Calculated properties

crystal  space group  system  functional  result
orthorhombic potassium copper antimonide K₂CuSb  No. 63  gap: HSE06, wavelength: 589, thickness: 500  r²SCAN with independent particles and HSE06's gap, at long wavelengths  independent-particle refractive index in the long-wavelength limit 2.52; independent-particle birefringence Δn in the long-wavelength limit 0.365
tetragonal magnesium cadmium selenide Mg₂Cd₃Se₅  No. 119  -  G0W0 from r²SCAN  theoretical smallest vertical QP gap minus fundamental QP gap (G₀W₀ without e–h interaction) 0.00 eV
D023-ZrGa₃  -  -  r2SCAN  ρ_calc 7.30 g/cc; decomposition energy (negative if stable) -39 meV atom⁻¹; cohesive energy (E_coh) 4.07 eV per atom; density of states at the Fermi level 0.21 per eV per atom
Ba2AmTiO6  P4/mmm  -  r2SCAN  theoretical VBM–CBM gap 0.8 eV
cubic intermetallic Pd₂NbAl  No. 225  -  r²SCAN, intrinsic part, bands filled at 300 K  r2SCAN SHC 163 ħ/e S/cm; collinear spin Hall conductivity from r2SCAN with spins parallel to the spin current 0 ħ/e S/cm
Li2SnGeS4  I-42m  -  G0W0 from r²SCAN, with spin-orbit coupling where it matters, averaged at 300 K, over all directions  average hole effective mass (G0W0) 0.748 mₑ
orthorhombic intermetallic BaRhSn₄(101) surface  No. 51  -  r2SCAN  work function Φ 3.4 eV
Ca2ZnO3  Cmc21  -  r2SCAN  maximum directional lattice thermal conductivity at 300 K from the Boltzmann transport equation with r2SCAN 17.74 W/(m K)